Calculated properties

At the r²SCAN level, La6ScAg5 (Cmmm) shows a Vzz(Sc) of 2.06 ×10²¹ V/m², an EFG asymmetry (Sc) of 1, a magnitude of CQ(Sc) of 11.0 MHz and a highest pure quadrupole resonance frequency of scandium of 2.10 MHz.
At the r²SCAN+rVV10 level, CsRuCl6 (R-3m) shows a mean Bader basin volume V_Bader of Cs of 34.6 Å³, a mean Bader basin volume V_Bader of Ru of 11.8 Å³ and a mean Bader basin volume V_Bader of Cl of 29.6 Å³.
At the r²SCAN level, V4AuC3 (P63/mmc) shows a CIELAB lightness L* of 80, a CIE 1976 a* coordinate of 1, a b* of 7 and a C*ab of 7.
According to r²SCAN, Sc5MgGa3 (P63/mcm) has a Sc–Ga nearest-neighbor distance of 2.78 Å, a shortest Mg–Mg bond length of 3.01 Å and a shortest Sc–Sc bond length of 3.01 Å.
At the r²SCAN level, ScIrAu2 (P4/mmm) shows an imaginary part of the interband dielectric function at 3 eV of 22 and an imaginary part of the interband dielectric function at 5 eV of 7.2.
According to r²SCAN+rVV10, Pt2RhTe6 (C2/m) has a CIELAB lightness L* of 75, a CIE 1976 a* coordinate of -1, a b* of 1 and a C*ab of 2.
According to r²SCAN, WFe3Al2 (P4/mmm) has an unscreened intraband plasma energy of 3.17 eV, a lowest principal unscreened plasma frequency of 2.15 eV, a lowest plasmon frequency of 21.41 eV, a percentage of solar radiation absorbed by an opaque slab of 45 %, a visible light transmission (VLT) through a 10 nm film of 25 % and an energy width ΔE of the hyperbolic window of 0.00 eV.
At the r²SCAN level, MgGaAl6 (Amm2) shows a resistivity × MFP, worst axis of 7.42 ×10⁻¹⁶ Ω m².
At the r²SCAN level, MnAgGa2 (P4/mmm) shows a volume dependence of the magnetic moment, ∂ln m/∂ln V of 0.76 and an inverse volume compressibility of 87.0 GPa.
According to r²SCAN, HfTiFeCo (F-43m) has a volume-normalized absorption cross section of a small nanosphere in water (400–700 nm) of 11 μm²/μm³ and a volume-normalized absorption cross section of a small nanosphere in water (700–1350 nm) of 5.4 μm²/μm³.
According to r²SCAN+rVV10, Fr2YAgCl6 (Fm-3m) has an Ag 4d orbital occupancy per atom of 9.9, a centre of gravity of the occupied Ag 4d states with respect to the top of the valence band of -1.43 eV, an Y 4d orbital occupancy per atom of 1.7, a Cl 3p orbital occupancy per atom of 5.6 and a centre of gravity of the occupied Cl 3p states with respect to the top of the valence band of -2.18 eV.
At the r²SCAN+rVV10 level, BiSb2 (Cm) shows a mean Bader basin volume V_Bader of Bi of 32.0 Å³ and a mean Bader basin volume V_Bader of Sb of 32.6 Å³.